Computed values

Compound; Method; Remark; log10 k at 100 °C (high-pressure limit, k in cm³ molecule⁻¹ s⁻¹); log10 k at 200 °C (high-pressure limit, k in cm³ molecule⁻¹ s⁻¹); log10 k at 300 °C (high-pressure limit, k in cm³ molecule⁻¹ s⁻¹); log10 k at 400 °C (high-pressure limit, k in cm³ molecule⁻¹ s⁻¹)
formation of MoO(HCOO)(OH)Cl₂ from MoO₂Cl₂ and HCOOH via gas-phase addition; transition-state theory with Eckart tunneling on PBE0-D3(BJ)//ωB97X-D3(BJ); "not checked against measurements; may be far slower at low pressure"; -16.8; -16.5; -16.2; -16.0
gas-phase metathesis of Ni(CH₂CHCH₂)₂ with SiH₃N(CH₃)₂ yielding Ni(CH₂CHCH₂)(N(CH₃)₂) and SiH₃CH₂CHCH₂; transition-state theory with Eckart tunneling on ωB97M-V//ωB97X-D3(BJ) (ωB97X-V for some structures); "not checked against measurements; another path may be far faster"; -33.7; -30.0; -27.6; -25.9